ordered Ba₁.₅Ca₀.₅Ag₂SeTeF₂ (space group I4mm, No. 107) by SevenNet-l3i5 (machine-learned potential) => formation energy per atom -2.00 eV per atom